Formula & System & Method & Remark & Result \\
\hline
the gas-phase reaction TaCl4(NEtMe) → TaCl3(NEtMe) + Cl & - & PBE0-D3(BJ) & - & R(Ta-Cl_LG) in the reactant, LG = leaving group 2.338 Å; total Wiberg-Mayer bond order to the dissociating ligand 0.88; inverse compliance constant of the breaking bond 189 N/m; net charge on the dissociating ligand in the undissociated reactant from Bader analysis -0.59 e; vertical electronic dissociation energy (unrelaxed fragments) 469 kJ mol⁻¹ \\
first transition state in the aqueous cleavage of the Si-O bond of Si(C2H5)(OH)2-OSiH3 (a cluster model of a low-k film or a silane's monolayer) by water & 3 further explicit waters, in pure water, associative path; at this point: Si-O forms and 2 H transfers & ωB97M-V/SMD//B3LYP-D4 & - & bond order (Wiberg) of the Si–O linkage to the departing fragment 0.54; charge of the central Si in Knizia's intrinsic atomic orbital scheme 1.75 e; IAO charge q(O) of the leaving atom -1.04 e; Wiberg bond index of the forming Si–O bond 0.48 \\
H–Si(110) (every top-layer Si singly H-terminated) & reaction Si-H* + B2H6 → Si-B2H5* + H2, 1.25 nm² cell & rev-vdW-DF2//r²SCAN+rVV10 & not checked against measurements; the gaseous product is hardly bound there & adsorbed-product state energy with respect to the isolated reactants 1.05 eV \\
reactant complex of the gas-phase ligand exchange RuOF4 + SiH3N(CH3)2 → RuO(N(CH3)2)F3 + SiH3F & singlet & ωB97X-D3(BJ) & - & length of the Ru–F bond that is cleaved in the reaction 1.95 Å; Mayer bond order (MBO) of the Ru–F bond cleaved during the reaction 0.60; length of the Si–N bond that is cleaved in the reaction 1.86 Å; Mayer bond order (MBO) of the Si–N bond cleaved during the reaction 0.77; separation of the ruthenium and nitrogen atoms between which the reaction forms a bond 2.11 Å; Mayer bond order (MBO) of the Ru–N bond created during the reaction 0.62 \\